When BaPbBi$_{2}$ in Cmcm, no. 63 is calculated with v2-sregTM, the density of states within about 0.2 eV of the Fermi level is 0.411 states/eV per atom. We ran PBEsol+DMFT on CoPt$_{2}$Cu$_{2}$ in P$\bar{3}$m1, no. 164 (lattice fixed to that of CoNi$_{2}$Cu$_{2}$) and found that its largest lasting moment of a d shell in the paramagnet is 0.890 μB, its largest instantaneous moment of a d shell is 1.628 μB and its mass enhancement of the quasiparticles is 1.880. We ran vdW-DF-C09 on Fe$_{9}$O$_{10}$ in P$\bar{1}$, no. 2 (remark: not the ground state) and found that its density of states within about 0.4 eV of the Fermi level is 0.692 states/eV per atom, its spin polarisation near the Fermi level is -52.50 % and its largest spin moment on one atom is 3.763 μB. When Y4SnBiS2 in P2/m is calculated with PBEsol, the bulk modulus is 73 GPa. When Sr$_{4}$CuAuAs$_{2}$ in P4/mmm, no. 123 is calculated with HSE06, the mean electron mass is 0.16 m_e. We ran r²SCAN on BaAl$_{2}$ZrO$_{6}$ in R32, no. 155 (under 6 GPa pressure) and found that its change in volume is -3.083 %. When ordered In$_{0.25}$Ga$_{0.5}$Al$_{0.25}$Sb in C2, no. 5 is calculated with optPBE-vdW, the volume is 32.0 Å³/atom. We ran PBEsol on RbCrTe$_{2}$O$_{8}$ in P$\bar{3}$, no. 147 and found that its energy of formation is -1.24 eV/atom. We ran MACE-MPA-0 (machine-learned potential) on CoCu2AuIn2 in P-4m2 and found that its energy of formation is 0.09 eV/atom. When AlLiF$_{6}$ in R$\bar{3}$, no. 148 (lattice fixed to that of AlAgF$_{6}$) is calculated with r²SCAN (remark: doubtful: a missing or small moment may come from starting with too little spin, or none), the calculated band gap is 0.00 eV. We ran r²SCAN on Pt$_{2}$AuCu$_{2}$Pd$_{3}$ in C2/m, no. 12 and found that its volume is 14.6 Å³/atom. We ran r²SCAN on ordered Ga$_{0.6}$Al$_{0.4}$P$_{0.8}$As$_{0.2}$ in R3m, no. 160 (+1.5% (0001) biaxial strain, out-of-plane dimension fixed) and found that its calculated band gap is 1.63 eV. We ran r²SCAN on ordered Cs$_{0.5}$Rb$_{0.5}$CaAs in P4mm, no. 99 and found that its calculated band gap is 1.76 eV. When KAlZr2O6 in Pmmm is calculated with PBEsol, the mean electron mass is 0.61 m_e. We ran HSE06 on Ca$_{4}$Hf$_{3}$RuO$_{12}$ in P4/mmm, no. 123 and found that its largest spin moment on one atom is 1.550 μB. We ran r²SCAN on Ca$_{2}$CdH$_{6}$ in I4/mmm, no. 139 and found that its calculated band gap is 0.34 eV. We ran PBEsol on ordered Ba$_{0.75}$Sr$_{0.25}$NiO$_{2}$ in Imm2, no. 44 (+0.5% strain applied along the [001] axis) and found that its energy relative to the unstrained cell is 0.111 meV/atom and its uniaxial stress, positive in tension is 0.647 GPa. When UCuGe in P$\bar{6}$m2, no. 187 is calculated with r²SCAN, the net moment is 0.99 μB/atom. We ran AM05 on monoclinic Ba$_{2}$BiTaO$_{6}$ (remark: doubtful: it includes the strain energy of another functional's geometry) and found that its energy relative to the Fm-3m structure is -17.80 meV/atom. When VMnAl$_{2}$ in P4/mmm, no. 123 (under biaxial strain of -1.5% in the (001) plane) is calculated with PBEsol+SOC, the net moment is 0.64 μB/atom. We ran LDA on Ti$_{3}$Pt$_{3}$GeSi$_{2}$ in Imm2, no. 44 (remark: doubtful: it includes the strain energy of another functional's geometry) and found that its energy of formation is -0.94 eV/atom. When Au$_{2}$CuIn in I$\bar{4}$m2, no. 119 is calculated with HSE06 (remark: doubtful: it includes the strain energy of another functional's geometry), the energy relative to the Pmmn structure is -1.87 meV/atom. When Ge$_{2}$H$_{4}$O$_{2}$SSe in Pc, no. 7 is calculated with HISS, the calculated band gap is 3.63 eV. When Tl2O6BrCl in R3m is calculated with r2SCAN0+SOC (remark: doubtful: it relaxed to a cell whose proportions differ from the given one's by over 8%), the volume is 17.5 Å³/atom.